Simulation summary

[r²SCAN] Hf6Al3CN2 (space group C2/m, #12): mean atomic volume = 15.9 Å^3/atom